Calculated properties

non-crystalline Ga-Zn oxide of metal composition Ga:Zn = 1:1, Zn atom (bonded to 4 O at 1.90 to 2.05 Å), sample 6, generated by quenching, no defect introduced by r2SCAN with semicore states (remark: such values missed their lab check; a learned potential made the glass) => C_Q(⁶⁷Zn) -22.4 MHz
Ta atom dissolved interstitially in amorphous Si₂N₂O, lowest-energy site per supercell, averaged over supercells by DD-PBE0 on r2SCAN geometries (remark: not checked against measurements; a learned potential made the glass; the guest binds to a flaw of the glass in some cells) => transition level ε(3+/2+) measured from the VBM 1.37 eV, transition level ε(2+/+) measured from the VBM 1.97 eV, transition level ε(+/0) measured from the VBM 3.22 eV
alpha-cristobalite SiO₂ (101) surface carrying 4.9 × 10¹⁴ single silanols/cm², band of the N-N stretch of NH2 bonded to N and Ru (mixed with the wag of NH2 bonded to N and Ru; one mode per cell) at the reacting site after the step O-Ru(EtCp)* + N2H4 → O-Ru(NHNH2)* + EtCpH (earlier: Ru(EtCp)(dmpd) binds at O-H and loses dmpd as Hdmpd; dmpd = 2,4-dimethylpentadienyl), cell covering 1.6 square nanometres by r2SCAN+rVV10 (remark: such values missed their lab check in r2SCAN+rVV10; the product may have lower forms) => harmonic wavenumber 945 cm^-1
amorphous multicomponent oxide with In, Ga and Zn cations in a mole ratio of 3:1:2, mean spectrum of 8 random O atoms, defect-free, melt-quenched sample 6, broadened by 1 eV, energy scale aligned to the experimental peak of ZnO by r2SCAN with half a core hole (remark: not checked against measurements; a learned potential made the glass) => oxygen K-shell absorption cross-section σ at the spectrum's only peak 1.02 Mb